DFT results

MnS2 (space group Pa-3) was studied in LDA, where its average DOS within approximately ±0.4 eV of the Fermi level equals 0.774 states/eV per atom, its spin polarisation of the electronic states near the Fermi level equals -94.45 % and its max. atomic spin moment ms equals 1.083 μ_B. When MnS2 (pyrite, Pa-3) is measured, the ordered moment is 5 μB (for Mn). Si2CGe (space group Cm) was studied in PBE+D3(BJ), where its average DOS within approximately ±0.4 eV of the Fermi level equals 0.120 states/eV per atom. The neutral boron vacancy (V_B) (site 1 of 2) in MgHfB4 (space group Pmmm) (24 atoms/cell) was studied in TPSS, where its average DOS within approximately ±0.4 eV of the Fermi level equals 0.233 states/eV per atom. pyrite-type NiS2 was studied in PBE, where its average DOS within approximately ±0.4 eV of the Fermi level equals 0.717 states/eV per atom.